## amorphous MoO3, OH coverage 4.1 nm⁻² (native MoOx model), reaction Ru(EtCp)2 → C14H17Ru* + H* (by C-H scission; Ru(EtCp)2 = bis(ethylcyclopentadienyl)ruthenium) at a full inhibitor layer of bis(dimethylamino)dimethylsilane (bound by SiMe2(NMe2)2 + H* → SiC4H12N* + C2H7N; 2.0 per nm²), 1.46 nm² cell, gas at 10 Pa
transition-state theory on HSE06-D3(BJ)//r2SCAN+rVV10 results
remark: not checked against measurements; a structure isn't fully relaxed; from a constrained structure, not a true saddle; its electronic state is in doubt; one patch of a glass that a learned potential made; the product can fall back, so it assumes a further step that takes 1 s; with estimated vibrations
lg(r_net / s⁻¹) per site, competing pathways excluded, T = 150 °C: -17.2
lg(r_net / s⁻¹) per site, competing pathways excluded, T = 250 °C: -14.0
lg(r_net / s⁻¹) per site, competing pathways excluded, T = 350 °C: -12.2

## clean (100)-oriented TiN surface, reaction [C4H9S]* + MoO2(acac)2 → acac* + [C4H9S]MoO2(acac) (MoO2(acac)2 = bis(acetylacetonato)dioxomolybdenum) at a full inhibitor layer of butanethiol (bound by BuSH → C4H9S* + ½ H2; 5.6 per nm²), 1.78 nm² cell, gas at 10 Pa
transition-state theory on rev-vdW-DF2//r2SCAN+rVV10 results
remark: not checked against measurements; from a constrained structure, not a true saddle; its electronic state is in doubt; the final products' energy is unknown; the reference layer relaxed to a lower form; with estimated vibrations
lg(r_net / s⁻¹) per site, competing pathways excluded, T = 150 °C: -83.0
lg(r_net / s⁻¹) per site, competing pathways excluded, T = 250 °C: -68.2
lg(r_net / s⁻¹) per site, competing pathways excluded, T = 350 °C: -58.1

## amorphous Ta2O5 with 4.7 OH per nm², carrying the product of O-H* + Ru(dmpd)2 → O-Ru(dmpd)* + Hdmpd, reaction Ru(dmpd)* + H2 → RuH* + Hdmpd, 1.27 nm² cell, gas at 10 Pa
transition-state theory on optB88-vdW//r2SCAN+rVV10 results
remark: not checked against measurements; one patch of a glass that a learned potential made; the precursor's own reaction is doubtful; the product can fall back, so it assumes a further step that takes 1 s; the reference surface relaxed to a lower form; the saddle covers only part of the step; the slab has a lower form
lg(r_net / s⁻¹) per site, competing pathways excluded, T = 150 °C: -10.5
lg(r_net / s⁻¹) per site, competing pathways excluded, T = 250 °C: -10.6
lg(r_net / s⁻¹) per site, competing pathways excluded, T = 350 °C: -10.7
lg(r_net / s⁻¹) per site, competing pathways excluded, T = 450 °C: -10.8

## bare Cu(111), reaction [C4H7O2]* + Ru(tmm)(CO)3 → [C4H7O2]Ru(tmm)(CO)2* + CO (Ru(tmm)(CO)3 = tricarbonyl(trimethylenemethane)ruthenium) at a full inhibitor layer of butanoic acid (bound by nPrCOOH → C4H7O2* + ½ H2; 6.1 per nm²), 1.48 nm² cell, gas at 10 Pa
transition-state theory on r2SCAN+rVV10 results
remark: not checked against measurements; from a constrained structure, not a true saddle; the final products' energy is unknown; with estimated vibrations
lg(r_net / s⁻¹) per site, competing pathways excluded, T = 150 °C: -50.9
lg(r_net / s⁻¹) per site, competing pathways excluded, T = 250 °C: -41.4
lg(r_net / s⁻¹) per site, competing pathways excluded, T = 350 °C: -34.9

## W (110), bare, reaction AlMe2(OiPr) → AlMe(OiPr)* + Me* (AlMe2(OiPr) = isopropoxodimethylaluminium) at a full inhibitor layer of butanethiol (bound by BuSH → C4H9S* + ½ H2; 6.1 per nm²), less one molecule per cell,, 1.48 nm² cell, gas at 10 Pa
transition-state theory on optB88-vdW//r2SCAN+rVV10 results
remark: not checked against measurements; from a constrained structure, not a true saddle; the inhibitors move aside, over an unknown barrier; the product can fall back, so it assumes a further step that takes 1 s; the reference layer relaxed to a lower form; the top may be a constrained point on the way into the layer; with estimated vibrations
lg(r_net / s⁻¹) per site, competing pathways excluded, T = 150 °C: -7.6
lg(r_net / s⁻¹) per site, competing pathways excluded, T = 250 °C: -9.2
lg(r_net / s⁻¹) per site, competing pathways excluded, T = 350 °C: -10.3

## aminated monoclinic HfO2(001), with 3.8 bridging NH2 and 3.8 bridging OH per nm², reaction MoF6 → MoF5* + F*, 1.06 nm² cell, gas at 10 Pa
transition-state theory on optB88-vdW//r2SCAN+rVV10 results
remark: r2SCAN+rVV10 missed its lab check on sticking probabilities; includes a surface proton's move; other bonds change too; the product can fall back, so it assumes a further step that takes 1 s; the slab has a lower form
lg(r_net / s⁻¹) per site, competing pathways excluded, T = 150 °C: 4.2
lg(r_net / s⁻¹) per site, competing pathways excluded, T = 250 °C: 4.0
lg(r_net / s⁻¹) per site, competing pathways excluded, T = 350 °C: 1.7
lg(r_net / s⁻¹) per site, competing pathways excluded, T = 450 °C: -0.2

## Si(110) slab with one H adsorbed on each Si atom of the top layer, reaction MoCl5 → MoCl5* (in which the surface's Si-Si bond parts), 1.25 nm² cell, gas at 10 Pa
transition-state theory on r2SCAN+rVV10 results
remark: this method missed its lab check on sticking probabilities; the product can fall back, so it assumes a further step that takes 1 s; with estimated vibrations
lg(r_net / s⁻¹) per site, competing pathways excluded, T = 150 °C: -14.2
lg(r_net / s⁻¹) per site, competing pathways excluded, T = 250 °C: -14.1
lg(r_net / s⁻¹) per site, competing pathways excluded, T = 350 °C: -14.0
lg(r_net / s⁻¹) per site, competing pathways excluded, T = 450 °C: -13.9

## (110)-oriented Mo with a (2×1) superstructure of O in threefold hollows (one O per two surface Mo atoms), reaction MoO2Cl2 → MoOCl2* + O* at a full inhibitor layer of aniline (bound by aniline → C6H6N* + ½ H2; 3.9 per nm²), 1.82 nm² cell, gas at 10 Pa
transition-state theory on rev-vdW-DF2//r2SCAN+rVV10 results
remark: not checked against measurements; from a constrained structure, not a true saddle; the product can fall back, so it assumes a further step that takes 1 s; the top may be a constrained point on the way into the layer; with estimated vibrations
lg(r_net / s⁻¹) per site, competing pathways excluded, T = 250 °C: -15.2
lg(r_net / s⁻¹) per site, competing pathways excluded, T = 400 °C: -14.9
lg(r_net / s⁻¹) per site, competing pathways excluded, T = 550 °C: -14.7

## methylated amorphous SiO2 (a model of SiOCH), with 2.8 Si-CH3 and 1.4 OH per nm², carrying the product of O-H* + Mo(C6H6)2 → O-Mo(C6H6)(C6H6·H)*, reaction Mo(C6H6)(C6H6·H)* + H2 → Mo(C6H6·H)(H2)* + C6H6 (with the co-reactant's H-H bond parted), 1.45 nm² cell, gas at 10 Pa
transition-state theory on r2SCAN+rVV10 results
remark: not checked against measurements; a lower path may exist; one patch of a glass that a learned potential made; the adsorbed product is no minimum; the slab may have a lower form
lg(r_net / s⁻¹) per site, competing pathways excluded, T = 150 °C: -5.8
lg(r_net / s⁻¹) per site, competing pathways excluded, T = 250 °C: -4.0
lg(r_net / s⁻¹) per site, competing pathways excluded, T = 350 °C: -2.7
lg(r_net / s⁻¹) per site, competing pathways excluded, T = 450 °C: -1.8

## amorphous Si3N4 with 4.3 NH2 and 4.3 NH per nm², reaction N-H* + MoCl5 → N-MoCl4* + HCl at a full inhibitor layer of butyltrihydroxysilane (bound by Si(nBu)(OH)3 + NH2* → SiC4H11O3* + NH3; 3.4 per nm²), 1.16 nm² cell, gas at 10 Pa
transition-state theory on HSE06-D3(BJ)//r2SCAN+rVV10 results
remark: not checked against measurements; a higher saddle may lie on the way; from a constrained structure, not a true saddle; its edge-sharing tetrahedra may be unusually reactive; its electronic state is in doubt; one patch of a glass that a learned potential made; the separated products may be too high; the slab has a lower form; with estimated vibrations
lg(r_net / s⁻¹) per site, competing pathways excluded, T = 250 °C: -22.9
lg(r_net / s⁻¹) per site, competing pathways excluded, T = 400 °C: -18.2
lg(r_net / s⁻¹) per site, competing pathways excluded, T = 550 °C: -15.3

## Cu2O(100) with 5.6 bridging OH per nm² (a model of copper's native oxide), carrying the product of O-H* + CoCp2 → O-Co(C5H5)* + CpH, reaction Co(C5H5)* + H2 → CoH(C5H5)* + H* (with that H on an atom that held the fragment), 1.43 nm² cell, gas at 10 Pa
transition-state theory on r2SCAN+rVV10 results
remark: not checked against measurements; a bond of the adsorbed molecule is much longer than in the gas; a spin crossing wasn't calculated; the precursor's own reaction is doubtful; the product can fall back, so it assumes a further step that takes 1 s
lg(r_net / s⁻¹) per site, competing pathways excluded, T = 150 °C: -7.1
lg(r_net / s⁻¹) per site, competing pathways excluded, T = 250 °C: -5.8
lg(r_net / s⁻¹) per site, competing pathways excluded, T = 350 °C: -6.4
lg(r_net / s⁻¹) per site, competing pathways excluded, T = 450 °C: -7.0

## hydroxylated rutile SnO2(110) surface, terminal OH density 4.7 nm⁻² and bridging OH density 4.7 nm⁻², reaction O-[C3H9Si]* + Hf(NMe2)4 → O-Hf(NMe2)3* + [C3H9Si]NMe2 (Hf(NMe2)4 = tetrakis(dimethylamido)hafnium) at a full inhibitor layer of (dimethylamino)trimethylsilane (bound by SiMe3(NMe2) + H* → SiC3H9* + C2H7N; 2.3 per nm²), less one molecule per cell,, 1.29 nm² cell, gas at 10 Pa
transition-state theory on r2SCAN+rVV10 results
remark: not checked against measurements; from a constrained structure, not a true saddle; other bonds change too; sensitive to the slab's thickness; with estimated vibrations
lg(r_net / s⁻¹) per site, competing pathways excluded, T = 150 °C: -28.0
lg(r_net / s⁻¹) per site, competing pathways excluded, T = 250 °C: -23.7
lg(r_net / s⁻¹) per site, competing pathways excluded, T = 350 °C: -20.7